Computed values

DD-r2SCANH with spin-orbit coupling gives PtSiS (Pca21) a calculated band gap of 1.80 eV.

r2SCAN+D4 gives triclinic SbAsClF₇ (P1̄, #2) a density of 3.54 g cm⁻³.